Simulation summary

r2SCAN predicts that ScAlTa2O8 (space group I-4) has a hole mass (harmonic mean over directions) of 1.458 m_e.

PBEsol gives InAlSb2 (indium aluminum antimonide) (space group P-4m2) (at 2 gigapascals) a hole mass (harmonic mean over directions) of 0.107 m_e.

rev-vdW-DF2 gives W4S3Se5 (space group Pm) ((001) in-plane biaxial strain of -1.6%) a hole mass (harmonic mean over directions) of 0.919 m_e, an energy relative to the unstrained cell of 8.231 meV/atom and a mean in-plane stress, positive in tension of -4.212 GPa.

vdW-DF-C09 gives beta-V2O5 (space group P21/m) a hole mass (harmonic mean over directions) of 2.374 m_e.

r2SCAN gives HfZrSiO6 (space group I4mm) a hole mass (harmonic mean over directions) of 1.022 m_e.

TASK predicts that HgSe (space group P3221) (+1.6% uniaxial strain along [1-100]) has a hole mass (harmonic mean over directions) of 1.306 m_e. In experiments on unstrained HgSe (zinc blende, F-43m), the hole mass is 0.78 m_e.

r²SCAN+rVV10 predicts that C10H4Br2N4S4 (space group P21/c) (at 2 gigapascals) has a hole mass (harmonic mean over directions) of 1.039 m_e.

r2SCAN predicts that InAlO3 (indium aluminum oxide) (space group R3c) has a hole mass (harmonic mean over directions) of 2.735 m_e, a shear modulus (Hill average) of 109.4 GPa, a Young's modulus (Hill average) of 275.5 GPa, an elastic constant C11 of 402.0 GPa, an elastic constant C12 of 163.7 GPa and an elastic constant C13 of 93.63 GPa.

mTASK gives β-tridymite SiO2 (space group P63/mmc) (remark: doubtful) a hole mass (harmonic mean over directions) of 1.437 m_e.

PBEsol predicts that ScZrTaO6 (space group P-31c) has a hole mass (harmonic mean over directions) of 1.093 m_e, a shear modulus (Hill average) of 87.22 GPa, a Young's modulus (Hill average) of 224.5 GPa, an elastic constant C11 of 350.7 GPa and an elastic constant C12 of 165.6 GPa.

rVV10 predicts that C10H12O8 (space group P-1) (remark: doubtful: the cell isn't fully relaxed) has a hole mass (harmonic mean over directions) of 5.229 m_e.

PBEsol gives Y4Ta2O11 (space group P-1) (remark: doubtful: the cell isn't fully relaxed) a hole mass (harmonic mean over directions) of 3.575 m_e.

PBEsol gives Li4HfS4 (lithium hafnium sulfide) (space group I-42m) a hole mass (harmonic mean over directions) of 1.498 m_e, a shear modulus (Hill average) of 13.60 GPa, a Young's modulus (Hill average) of 34.88 GPa, an elastic constant C11 of 60.45 GPa and an elastic constant C12 of 14.20 GPa.

PBEsol gives Cd6HgS7 (space group R3m) a hole mass (harmonic mean over directions) of 0.264 m_e.

r2SCAN predicts that Mg3Al2SiO8 (space group Cm) ((010) in-plane biaxial strain of -0.5%) (remark: doubtful) has a hole mass (harmonic mean over directions) of 3.442 m_e.

r²SCAN+D3(BJ) gives C24H16S2 (space group P21/c) (at 2 gigapascals) a hole mass (harmonic mean over directions) of 2.216 m_e.

rSCAN gives C4H4Cl2 (space group P-1) (at 1.5 GPa) a hole mass (harmonic mean over directions) of 2.870 m_e.

r2SCAN predicts that aluminum monoxide (AlO) (space group Imm2) has a hole mass (harmonic mean over directions) of 1.377 m_e, a shear modulus (Hill average) of 47.82 GPa, a Young's modulus (Hill average) of 125.9 GPa, a Poisson's ratio (Hill average) of 0.317 and a longitudinal speed of sound in a polycrystal of 8.521 km/s.

r2SCAN predicts that Pb2SnSiP4 (space group I-4) (remark: doubtful: the gap is so narrow that the bands may be inverted) has a hole mass (harmonic mean over directions) of 0.482 m_e.

rVV10 predicts that CoTeCl (space group P-1) (in the CoSeCl lattice) (remark: doubtful) has a hole mass (harmonic mean over directions) of 1.111 m_e.

r2SCAN gives Ca2Cu2ZnO2S2 (space group I4/mmm) ((100) in-plane biaxial strain of +3%) a hole mass (harmonic mean over directions) of 0.714 m_e, an energy relative to the unstrained cell of 12.04 meV/atom and a mean in-plane stress, positive in tension of 4.357 GPa.

r²SCAN+D3(BJ) predicts that C14H10Br2 (space group P21/c) has a hole mass (harmonic mean over directions) of 5.056 m_e.

PBEsol predicts that wurtzite beryllium telluride (space group P63mc) has a hole mass (harmonic mean over directions) of 0.348 m_e, a shear modulus (Hill average) of 40.50 GPa, a Young's modulus (Hill average) of 99.21 GPa, an elastic constant C11 of 118.9 GPa and an elastic constant C12 of 35.59 GPa.

r²SCAN+rVV10 gives MnZnF4 (manganese zinc fluoride) (space group Pnc2) (remark: not the ground state; doubtful) a hole mass (harmonic mean over directions) of 3.375 m_e.